[ωB97M-V//ωB97X-D3(BJ)] the gas-phase dissociative electron attachment e⁻ + MoCp(allyl)(CO)2 → Mo(allyl)(CO)2⁻ + Cp (remark: not checked against measurements): thermochemical threshold Eth(0 K) = 3.20 eV
[CCSD(T)//ωB97X-D3(BJ)] gaseous TeO2F, name: fluorodioxotellurium: adiabatic EA = 4.46 eV
[RPBE + transition-state theory with r2SCAN vibrations] tetragonal AlRe2 (I4/mmm, No. 139), stoichiometric compound (remark: the same calculation in r2SCAN missed its lab check on diffusion in compounds; a lower path may exist): diffusion activation energy Q of Al in the c direction at 300 °C (net atomic transport, not tracer) = 6.92 eV, log₁₀ of the c-axis Al diffusivity for net mass transport (not the tracer diffusivity) in cm²/s at 100 °C = -91.2, log₁₀ of the c-axis Al diffusivity for net mass transport (not the tracer diffusivity) in cm²/s at 300 °C = -58.6, log₁₀ of the c-axis Al diffusivity for net mass transport (not the tracer diffusivity) in cm²/s at 400 °C = -49.6
[CCSD(T)//ωB97X-D3(BJ)] gas-phase dissociative ionization e⁻ + MgMeCl → MgCl + CH3⁺ + 2 e⁻ (remark: not checked against measurements): thermochemical threshold Eth(0 K) = 12.55 eV